DFT results

HSE06 run on wurtzite zinc oxide, fluorine–silver complex (F_{O}–Ag_{Zn}), charge +1, spin 1/2, about Cs symmetry, nucleus: Zn with 4 O at 1.96 to 1.98 Å, 3.53 Å from the atom with the most spin finished: C_Q(⁶⁷Zn) = 3.18 MHz, asymmetry parameter of the electric-field-gradient (EFG) tensor = 0.88, integrated spin magnetization in the atom's Voronoi volume = 0.005 electrons, atomic s spin population ρ_s (PAW sphere) = -0.001 electrons, PAW-sphere p spin population of the atom = 0.001 electrons, d-projected spin magnetization within the atom's PAW sphere = 0.005 electrons